Simulation summary

Compound & Symmetry & Case & Functional & Remark & Result \\
\hline
one N atom on free-standing graphene with an O-substituted divacancy (4 rim atoms replaced) & - & - & r2SCAN+rVV10 & barely checked against measurements & atomic binding energy at the strongest binding site (free-atom reference, exothermic positive) 2.15 eV; deepest-site energy referenced to half the gas-phase N$_{2}$ energy, negative if favorable 2.63 eV; deepest-site energy referenced to an adatom on the defect-free sheet -1.69 eV \\
amorphous gallium-zinc oxide (1:1 Ga:Zn) & - & O atom (bonded to 1 Ga and 3 Zn; 3.07 Å from the defect) at interstitial H (charge +1; as a hydroxyl; nearest metals Ga at 2.4 Å, Zn at 2.6 Å, Zn at 2.6 Å, Ga at 2.6 Å and Zn at 2.7 Å) & r2SCAN & not checked against measurements; a learned potential made the glass; without the cell's charged background, about 0.2 eV higher per unit of positive charge; with the core hole its sign may differ & O 1s binding energy shift in the initial-state approximation, relative to the O mean in the pristine film 0.21 eV; O 1s binding energy shift in the initial-state approximation, relative to the same atom without the defect 0.12 eV \\
anatase-phase TiO$_{2}$ in which 2 Mg and 4 Sb replace Ti atoms in a cell of 12 formula units & - & relaxed to zero stress, lowest-energy configuration sampled & PBEsol & the same calculation in r2SCAN+rVV10 missed its lab check; these methods wrongly put other TiO2 phases below rutile & energy difference ΔE relative to the rutile structure 65.6 meV per formula unit \\
reactant-complex minimum on the gas-phase potential energy surface for the protolysis TiBr$_{4}$ + CH$_{3}$C(O)OH → Ti(CH$_{3}$C(O)O)Br$_{3}$ + HBr & - & 2S+1 = 1 & ωB97X-D3(BJ) & - & H-Br bond distance (bond that forms during the reaction) 2.24 Å; H-Br Mayer bond order (bond formed by the reaction) 0.14 \\
gas-phase dissociative ionization e⁻ + CrO2Et2 → Cr(O)Et2 + O⁺ + 2 e⁻ & - & - & CCSD(T)//ωB97X-D3(BJ) & not checked against measurements; some of this molecule's thresholds have a large triples correction & thermodynamic threshold energy at 0 K 19.27 eV \\
a single Zn adatom on Pd(111) & - & - & transition-state theory on PBEsol & the same calculation in r2SCAN+rVV10 missed its lab check on barriers; only a scale, as the barrier is under 3 kT & rate constant k$_{hop}$(250 °C) per path, easiest direction 1.3e+11 s⁻¹; rate constant k$_{hop}$(400 °C) per path, easiest direction 2.4e+11 s⁻¹ \\
hydroxylated (0001) surface of wurtzite-type ZnO, bearing 5.6 bridging OH groups per square nanometre & - & reaction O-InEt2* + H2O → O-InEt(OH)* + C2H6 (co-reactant's ligand exchange; following O-H* + InEt3 → O-InEt2* + C2H6; the grafted In is bonded to one O and one OH of the surface), lateral cell area of 1.08 nm² & rev-vdW-DF2//r2SCAN+rVV10 & r2SCAN+rVV10 missed its lab check on barriers; a higher saddle may lie on the way; the barrier may be largely the molecule's release from another site; the polar slab has an unscreened field; the saddle covers only a later part of the step; the saddle covers only part of the step & reverse activation energy from the adsorbed products 1.48 eV \\
gas-phase dissociative ionization e⁻ + Mg(OH)(hfac) → Mg(OH)⁺ + hfac + 2 e⁻ & - & hfac: hexafluoroacetylacetonato & r2SCAN-D4//ωB97X-D3(BJ) & not checked against measurements & thermodynamic threshold energy at 0 K 12.75 eV \\
amorphous indium-gallium oxide (2:1 In:Ga) & - & O atom (neighbours Ga at 1.86 Å (which has 4 O), In at 2.12 Å (6 O), In at 2.14 Å (5 O); 2.58 Å from the defect) at interstitial H (charge -1; as H on metal; nearest metals In at 1.8 Å, In at 1.8 Å, Ga at 3.0 Å, Ga at 3.1 Å and In at 3.3 Å) & LAK ΔSCF on r2SCAN geometries & not checked against measurements; a learned potential made the glass; usually not the lowest form at this charge; without the cell's charged background, about 0.2 eV higher per unit of positive charge & oxygen 1s core-level binding energy minus its mean value in the film without defects -0.69 eV \\
antipolar o-ZrO$_{2}$ (Pbca) with 3.12% of cation sites occupied by Ga and 3.12% by V & - & 0 GPa, Zr$_{30}$GaVO$_{64}$ quasirandom supercell, single configuration & r2SCAN+rVV10 & - & mean q$_{B}$(Ga) 2.02 e; mean q$_{B}$(Zr) 2.69 e; mean q$_{B}$(V) 2.33 e; mean q$_{B}$(O) -1.33 e \\
adsorbed HCOOH → adsorbed CHOH + adsorbed O on Ru(0001) bearing 1.9 adsorbed chd per nm² & - & 1.59 nm² cell, chd: 1,3-cyclohexadiene & r2SCAN+rVV10//rev-vdW-DF2 & the same calculation in rev-vdW-DF2 missed its lab check on clean surfaces' barriers; any barrier to entering the layer is left out & transition-state energy referenced to the vapor-phase reactant -0.20 eV \\
sixth transition state in the aqueous cleavage of the Si-N bond of SiF3-NHSiF3 (a cluster model of silicon nitride) by water (helped by H3PO4) & - & 3 further explicit waters, etchant at 1 mol/L, associative path; at this point: Si-N breaks & ωB97M-V/SMD//B3LYP-D4 & - & WBI of the Si–N bond to the leaving group 0.24; net atomic charge of the silicon centre from intrinsic atomic orbitals 2.05 e; q$_{IAO}$(leaving N) -1.02 e \\
Mo(CH$_{2}$CHCHCH$_{2}$)$_{3}$* → Mo(CH$_{2}$CHCHCH$_{2}$)$_{2}$(CH$_{2}$CHCHCH)* + H* on Mo(110) already carrying 1.7 × 10¹⁴ CH$_{2}$CHCHCH$_{2}$/cm² & - & lateral cell area: 1.75 nm² & r2SCAN+rVV10//rev-vdW-DF2 & the same calculation in rev-vdW-DF2 missed its lab check on clean surfaces' barriers & barrier height from the adsorbed reactant to the transition state 0.19 eV \\
hydroxylated rutile SnO$_{2}$(110) with terminal OH groups at 4.7 per nm² and bridging OH groups at 4.7 per nm² & - & C atom (in CH4InO; bonded to 3 H and In) of the adsorbed product of the step O-InMe2* + H2O → O-InMe(OH)* + CH4 (earlier: InMe3 binds at O-H and loses Me as CH4), adsorption density 0.78 nm⁻² & HSE06 ΔSCF on r2SCAN+rVV10 geometries & not checked against measurements; the product may have lower forms & C 1s XPS chemical shift vs. gas-phase In(CH3)3 (C bonded to 3 H and In) 0.52 eV \\
wurtzite BeO & - & F replacing O (F$_{O}$), total magnetic moment 1 μB for q = -2 and 0 μB for q = -3, metastable configuration at q = -2 & HISS & it has rearranged away from the named sites; one charge is never the lowest (negative U); this method missed its lab check & (2-/3-) charge transition level above the VBM 8.99 eV; (2-/3-) charge transition level below the CBM 1.85 eV \\
a Si dangling bond (backed by two O and one Si) with added CH3 near the interface of SiO2 on Si(001) (model 2) & - & 0.9 Å into the amorphous SiO2 from interface 1 & HSE06 & one site in one model; its depth differs with its charge & total spin magnetization in charge state 0 0.00 Bohr magnetons \\
cleavage of SiH$_{4}$* into SiH$_{3}$* and H* on NiSi(111) with Ni/Si termination and 1.9 preadsorbed EtCp per nm² & - & lateral cell area: 1.54 nm² & optB88-vdW//rev-vdW-DF2 & the same calculation in rev-vdW-DF2 missed its lab check on clean surfaces' barriers; the saddle has no imaginary mode on a rigid slab & transition-state energy relative to the separately adsorbed products 1.45 eV; transition-state energy referenced to the vapor-phase reactant -0.09 eV \\
AlN & - & O–Y complex (O$_{N}$–Y$_{Al}$), charge 0, spin 1/2, about C1 symmetry, nucleus: Al with 4 N at 1.86 to 1.90 Å, 3.09 Å from the atom with the most spin & PBEsol on HSE06 geometries & this charge is never the stable one; the isotropic part lacks core polarization & ²⁷Al isotropic hyperfine coupling constant 39.1 MHz; axial part b of the aluminum-27 hyperfine interaction (A∥ = A$_{iso}$ + 2b) 1.81 MHz \\
GaN(10$\bar{1}$0) with one F on each top Ga and one H on each top N & - & recoil ejection of F from the surface, topmost F, bonded to 1 surface Ga atom, initial velocity along the outward normal, 0.99 nm² supercell, T = 0 K & r2SCAN & - & pre-recoil F–Ga bond distance between the kicked species and the surface 1.78 Å; net Bader charge of the kicked fluorine atom prior to recoil -0.74 e; mean Bader charge on the bonded Ga neighbors before the kick 1.74 e \\
amorphous Ga-Zn oxide (Ga:Zn = 2:1) & - & Zn atom (bonded to 4 O; 3.29 Å from the defect) at interstitial H (charge -1; as H on metal; nearest metals Ga at 1.5 Å, Ga at 2.6 Å, Ga at 2.8 Å, Ga at 3.1 Å and Zn at 3.1 Å) & r2SCAN & such values missed their lab check; a learned potential made the glass; usually not the lowest form at this charge; includes a lasting rearrangement of the glass; the sign means little, as η is near 1 & zinc-67 quadrupolar coupling C_Q 21.6 MHz; quadrupole asymmetry parameter η 0.92 \\
a-Ga$_{2}$O$_{3}$ & - & Ga atom (bonded to 5 O; 3.33 Å from the defect) at an O vacancy (charge 0; the missing O was bonded to 3 Ga; nearest metals Ga at 1.4 Å, Ga at 1.7 Å, Ga at 2.5 Å, Ga at 3.3 Å and Ga at 3.4 Å) & HSE06 on r2SCAN geometries & such values missed their lab check; a learned potential made the glass & ⁷¹Ga quadrupole coupling C_Q (eQV_zz/h) 18.9 MHz \\
amorphous In-Ga oxide (In:Ga = 1:1) & - & O atom (bonded to 2 In and 1 Ga; 3.88 Å from the defect) at interstitial H (charge +1; as a hydroxyl; nearest metals In at 2.5 Å, Ga at 2.7 Å, In at 2.7 Å, In at 2.8 Å and Ga at 2.9 Å) & HSE06 on r2SCAN geometries & such values missed their lab check; a learned potential made the glass & nuclear quadrupole coupling constant C_Q of ¹⁷O 4.60 MHz \\
single Hf adatom on clean TiN(100) & - & - & transition-state theory on rev-vdW-DF2 with r2SCAN+rVV10's prefactor & the same calculation in r2SCAN+rVV10 missed its lab check on barriers; the program warned about an electronic state; only a scale, as the barrier is under 3 kT & rate constant k$_{hop}$(400 °C) per path, easiest direction 6.4e+10 s⁻¹ \\
amorphous In-Zn oxide (In:Zn = 1:2) & - & O atom (bonded to 2 In and 2 Zn; 3.56 Å from the defect) at an O vacancy holding one H (charge -1; as H on metal; the missing O was bonded to 4 Zn; nearest metals Zn at 1.7 Å, Zn at 1.8 Å, Zn at 2.3 Å, Zn at 3.2 Å and Zn at 3.4 Å) & r2SCAN & not checked against measurements; a learned potential made the glass; it may ionize in a larger cell; metals trap two of the electrons, and in HSE06 such forms are almost never as stable as charge +1; includes a lasting rearrangement of the glass; without the cell's charged background, about 0.2 eV higher per unit of positive charge; with the core hole its sign may differ & O 1s binding energy shift in the initial-state approximation, relative to the O mean in the pristine film 0.17 eV; O 1s binding energy shift in the initial-state approximation, relative to the same atom without the defect 0.20 eV \\
rhombohedral perovskite LaAlO$_{3}$ & - & H–H complex (H$_{i}$–H$_{i}$), charge +2, Ci symmetry, local vibrational mode: the 2nd highest of 5, shared by the defect's H and H & r2SCAN & - & Δω$_{harm}$ (H → D at both defect H atoms) -925.1 cm-1; harmonic isotopic frequency ratio ω_H/ω$_{D}$ (D substituted at both H sites of the defect) 1.374 \\
short-circuited Ru/wz-Al$_{0.67}$Sc$_{0.33}$N/Ru heterostructure with all layers (0001)-oriented & - & 8 cation planes thick, ordered alloy with zigzag chains of the rarer cation, hcp Ru strained to fit the film, abrupt single-domain model, with 1/3 N added for each outermost cation at its top interface, polarized toward the top interface, at the interface that the polarization points toward & r2SCAN+rVV10 & not checked against measurements & height of the first electrode layer above the film's outermost cations 2.80 Å; buckling of the first electrode layer 0.13 Å; Bader charge per unit area of the electrode half nearer the interface -0.17 e/nm²; average Bader charge of the film's outermost N atoms -1.96 e; height of the film's outermost N atom relative to its last cation plane 1.73 Å \\
α-cristobalite SiO$_{2}$(101) surface with 4.9 single silanol groups per nm² & - & Sb atom (in Br2Sb; bonded to 2 Br, and to O of the surface) of the adsorbed product of the step O-H* + SbBr3 → O-SbBr2* + HBr, adsorption density 0.61 nm⁻² & r2SCAN on r2SCAN+rVV10 geometries & the product may have lower forms; less sure, as electrons probably drifted into a level that the hole pulls down & atoms-in-molecules (AIM) charge on Sb with the core vacancy present and its charge counted 1.87 e; adsorbate Bader electron gain in the core-hole state (overstates charge transfer) 0.25 \\
BaZrO$_{3}$ & Pm$\bar{3}$m, No. 221 & brittle cleavage parallel to the (100) crystallographic plane, perovskite (cubic), layer spacing 2.10 Å at the cut, mixed Zr–O and Ba–O terminations on the two sides & r2SCAN & - & unrelaxed separation energy at an opening displacement of 0.15 Å 0.099 J/m²; unrelaxed separation energy at an opening displacement of 0.3 Å 0.322 J/m²; unrelaxed separation energy at an opening displacement of 0.45 Å 0.589 J/m²; unrelaxed separation energy at an opening displacement of 0.6 Å 0.861 J/m²; unrelaxed separation energy at an opening displacement of 0.8 Å 1.196 J/m²; unrelaxed separation energy at an opening displacement of 1.05 Å 1.546 J/m² \\
H$_{3}$PO$_{4}$-mediated Si–O bond scission in the SiO$_{2}$ model cluster Si(OH)$_{2}$F-OSi(OH)$_{3}$ in water & - & 6 added explicit waters, c(etchant) = 1 mol/L, along the associative path & PBE0-D3(BJ)/SMD//B3LYP-D4 & this method missed its lab check & G(reactant complex) − G(separated reactants) at 25 °C -6.6 kJ mol⁻¹; first transition-state free energy referenced to the reactants at infinite separation (silicon–oxygen bond formation, 25 °C) 30.4 kJ mol⁻¹; free-energy difference at 25 °C (first intermediate, an adduct, minus separated reactants) 19.7 kJ mol⁻¹; G$_{rel}$ of the 2nd TS (H transfer, 25 °C, reference: reactants at infinite separation) 48.8 kJ mol⁻¹; ΔG(separated reactants → adduct Int2) at 25 °C 49.9 kJ mol⁻¹; free energy of the third transition state (Si-O bond breaking) with respect to the isolated reactants at 25 °C 53.0 kJ mol⁻¹ \\
gaseous MoH(CH3)Br4 & - & - & ωB97X-D3(BJ) & - & electric dipole moment 2.28 D \\
Au_4 cluster on a 1T-PtSe$_{2}$ monolayer & - & unreacted with the surface & rev-vdW-DF2 & the same calculation in r2SCAN+rVV10 missed its lab check & E(heaped or upright) − E(flat-lying) -0.40 eV \\
amorphous phase of In-Ga-Zn-O with 1:4:1 cation stoichiometry & - & O atom (bonded to 2 Ga and 1 Zn at 1.84 to 1.96 Å), quenched sample no. 7, free of defects & r2SCAN with semicore states & such values missed their lab check; a learned potential made the glass; the sign means little, as η is near 1 & nuclear quadrupole coupling constant C_Q of ¹⁷O -3.51 MHz \\